Simulation summary

Crystal & Space group & System & Functional & Remark & net spin magnetic moment per cell [μ_B] & Largest local magnetic moment (spin contribution) [μ_B] \\
\hline
Mg2ScTaO6 & R3, rhombohedral & titanium-on-scandium substitution (Ti_Sc), 1 in 4 & AM05 & - & 0.998 & 0.757 \\
FeAlO4 & I4_1md, tetragonal & neutral vacant oxygen site (Va_O) (next to 2 Al and 1 Fe), 36-atom cell & r²SCAN+rVV10 & not the ground state & 18 & 2.962 \\
NaAg3TiTe4 & P-43m, cubic & mercury-on-silver substitution (Hg_Ag), 1 in 12 & r²SCAN+rVV10 & - & 1 & 0.495 \\
chalcopyrite ZnGeP2 & I-42d & Nb substituting for Ge, 1 in 8 & PBEsol & - & 1 & 0.479 \\